amorphous SiO2 with 4.1 OH per nm², reaction O-H* + Mo(NtBu)2(NMe2)2 → O-Mo(NtBu)2(NMe2)* + HNMe2 (Mo(NtBu)2(NMe2)2 = bis(tert-butylimido)bis(dimethylamido)molybdenum) at a full inhibitor layer of trimethoxy(propyl)silane (bound by Si(nPr)(OMe)3 + H* → SiC5H13O2* + CH4O; 2.8 per nm²), less one molecule per cell,, 1.45 nm² cell, gas at 10 Pa
functional: transition-state theory on HSE06-D3(BJ)//r2SCAN+rVV10
remark: not checked against measurements; one patch of a glass that a learned potential made; the slab has a lower form; with estimated vibrations
lg(r_net / s⁻¹) per site, competing pathways excluded, T = 150 °C: -5.7
lg(r_net / s⁻¹) per site, competing pathways excluded, T = 250 °C: -5.8
lg(r_net / s⁻¹) per site, competing pathways excluded, T = 350 °C: -5.8